Computed values

HSE predicts that a Nb–vacancy defect pair (Nb_Zr–Vac_O) in monoclinic zirconium dioxide in P21/c (charge -1, spin 1, on the O site with 4 Zr at a mean 2.21 Å, about C1 symmetry, nucleus: Zr with 6 O at 2.08 to 2.20 Å, 3.31 Å from the atom with the most spin) (remark: hardly checked against measurements for such a metal; the isotropic part is numerically unsure by about 3 MHz; the isotropic part lacks core polarization) has a ⁹¹Zr isotropic hyperfine coupling constant of 8.90 MHz.

r²SCAN on HSE06 geometries gives a Ga–vacancy defect pair (Ga_Hf–Vac_O) in ordered Hf0.5Zr0.5O2 in Pc (polar orthorhombic phase, Hf and Zr in alternate (001) planes, charge -2, spin 1/2, on the O site with 2 Hf and 1 Zr at a mean 2.11 Å, about C1 symmetry, nucleus: Zr with 7 O at 2.04 to 2.25 Å, 3.52 Å from the atom with the most spin) (remark: hardly checked against measurements for such a metal; much of the isotropic part may be the PAW potential's error; the isotropic part is numerically unsure by about 3 MHz; the orbital term is left out, and may be large; the isotropic part lacks core polarization; in a test radical the isotropic part was over 25% off the all-electron value) a ⁹¹Zr isotropic hyperfine coupling constant of -7.43 MHz.